| Formula | Symmetry | Case | Functional | Remark | Ballistic conductance per unit width [G₀/nm] | Sharvin conductance per unit area [×10¹⁵ S/m²] | Ballistic G/A as a fraction of the bulk value | CRTA conductivity divided by the bulk value at identical τ |
|---|---|---|---|---|---|---|---|---|
| Al3Hf | I4/mmm | free-standing 1.17 nm thick (112) film, D022 structure, 5 atomic layers, 300 K, current along [11-1] | RPBE on rescaled r2SCAN geometries | not checked against measurements | 6.35 | 0.414 | 0.873 | 0.561 |